Calculated properties

According to r2SCAN+rVV10, Fe4N(110) (Pm-3m) deposited on YScO3(100) (Pnma) has a shortest distance across of 1.91 Å and an interface dipole of 0.22 eV.